Computed values

At the PET-OMat-S (machine-learned potential) level, Ba2BiBr (R-3m) (-3% biaxial strain in the (0001) plane) shows a strain energy Es of 10.29 meV/atom and an avg. in-plane stress (+ = tension) of -1.238 GPa.
At the SevenNet-0 (machine-learned potential) level, Cr4ZrSe8 (P-3m1) (+0.75% biaxial strain in the (0001) plane) shows a strain energy Es of 0.781 meV/atom and an avg. in-plane stress (+ = tension) of 0.768 GPa.
According to SCAN+rVV10, rhombohedral thallium tin selenide Tl4SnSe8 (#160) (-0.75% axial strain in the [0001] direction) has a strain energy Es of 0.289 meV/atom and an axial stress under uniaxial loading (tensile positive) of -0.399 GPa.
At the MACE-MPA-0 (machine-learned potential) level, monoclinic intermetallic NbW2AgAl5 (#5) (+1% (100) biaxial strain) shows a strain energy Es of 1.058 meV/atom and an avg. in-plane stress (+ = tension) of 1.365 GPa.
According to PET-MAD-S 1.6 (machine-learned potential), monoclinic calcium magnesium molybdenum oxide Ca3MgMo4O16 (#5) (under +4.5% shear between [001] and [010]) has a strain energy Es of -1.331 meV/atom and a shear stress τ of -0.271 GPa.
According to PET-OMAD-S (machine-learned potential), tetragonal In7P5As2 (#119) (+4.5% biaxial (100) strain at constant perpendicular cell length) has a strain energy Es of 43.39 meV/atom and an avg. in-plane stress (+ = tension) of 5.347 GPa.
At the PET-OMat-S (machine-learned potential) level, B2 MnPd (#221) (+1.2% (001) biaxial strain) (remark: not the ground state) shows a strain energy Es of 0.065 meV/atom and an avg. in-plane stress (+ = tension) of 0.089 GPa.
According to PET-OMat-S (machine-learned potential), cubic intermetallic CrRu3 (#221) (+0.8% axial strain in the [001] direction) has a strain energy Es of 0.524 meV/atom and an axial stress under uniaxial loading (tensile positive) of 1.621 GPa.
According to PET-OMAD-S (machine-learned potential), hexagonal hafnium thallium carbide Hf2TlC (#194) (+3% strain along the [0001] axis, no transverse cell relaxation) has a strain energy Es of 10.39 meV/atom and an axial stress under uniaxial loading (tensile positive) of 6.150 GPa.
At the PBEsol level, beta-Li3TaO4 (C2/c) (+2% uniaxial strain along [001]) shows a strain energy Es of 1.584 meV/atom and an axial stress under uniaxial loading (tensile positive) of 2.872 GPa.
According to MACE-MPA-0 (machine-learned potential), Ag2HgPbS2Te2 (C2) (-1% uniaxial strain along [010]) has a strain energy Es of 0.133 meV/atom and an axial stress under uniaxial loading (tensile positive) of -0.139 GPa.
At the PET-OMat-S (machine-learned potential) level, cubic intermetallic CrMn2Co (#225) (+1.6% (110) biaxial strain) shows a strain energy Es of 5.631 meV/atom and an avg. in-plane stress (+ = tension) of 4.715 GPa.
According to MACE-MPA-0 (machine-learned potential), cubic intermetallic Nb7Ru (#229) (+4.5% strain along the [001] axis, no transverse cell relaxation) has a strain energy Es of 33.38 meV/atom and an axial stress under uniaxial loading (tensile positive) of 12.92 GPa.
According to r2SCAN, InGa4P3Sb2 (Imm2) (+1.6% uniaxial strain along [001], other dimensions held) has a strain energy Es of 1.937 meV/atom and an axial stress under uniaxial loading (tensile positive) of 1.697 GPa.
At the r2SCAN level, rhombohedral Ba2CoB2O6 (#166) (+3.6% (0001) biaxial strain) (remark: doubtful) shows a strain energy Es of 27.93 meV/atom.
At the PBEsol level, orthorhombic niobium molybdenum titanium oxide NbMoTi2O8 (#21) (-4.5% (001) biaxial strain) (remark: doubtful) shows a strain energy Es of 22.25 meV/atom and an avg. in-plane stress (+ = tension) of -6.265 GPa.
According to rev-vdW-DF2, NbS3-I (under +4.5% shear between [100] and [010]) has a strain energy Es of 3.852 meV/atom and a shear stress τ of 1.444 GPa.
At the rigid-ion Morse (force field) level, hexagonal strontium oxide SrO (#194) (-1% (11-20) biaxial strain) shows a strain energy Es of 1.575 meV/atom and an avg. in-plane stress (+ = tension) of -1.476 GPa.
According to r2SCAN, Ba2Lu2O5 (Ima2) (+1.5% biaxial strain in the (100) plane) has a strain energy Es of 3.149 meV/atom and an avg. in-plane stress (+ = tension) of 2.252 GPa.
At the r2SCAN level, TaCo2 (Fd-3m) (+0.75% biaxial strain in the (001) plane) (remark: doubtful) shows a strain energy Es of 1.450 meV/atom and an avg. in-plane stress (+ = tension) of 2.399 GPa.
According to MACE-MPA-0 (machine-learned potential), rhombohedral indium gallium aluminum phosphide In2Ga3Al2P7 (#160) (-0.75% axial strain in the [1-100] direction) has a strain energy Es of 0.411 meV/atom and an axial stress under uniaxial loading (tensile positive) of -0.777 GPa.
At the PBEsol level, Li2Au2SeS (C2/m) (+1% biaxial strain in the (010) plane, other dimensions held) shows a strain energy Es of 0.744 meV/atom and an avg. in-plane stress (+ = tension) of 0.574 GPa.
At the PET-OMAD-S (machine-learned potential) level, trigonal ordered AgCl0.5I0.5 (#156) (+1.5% axial strain in the [11-20] direction) shows a strain energy Es of 0.278 meV/atom and an axial stress under uniaxial loading (tensile positive) of 0.206 GPa.
According to LDA, trigonal GaAlPSb (#156) (under +1.12% shear between [0001] and [11-20]) has a strain energy Es of 0.279 meV/atom and a shear stress τ of 0.335 GPa.